Simulation summary

r²SCAN run on LaCu₄Pd (F4̄3m) finished: enthalpy of formation = -0.27 eV per atom
r²SCAN run on TiW₃Si₈ (Pmmm) finished: ρ(300 K) = 18.2 uOhm cm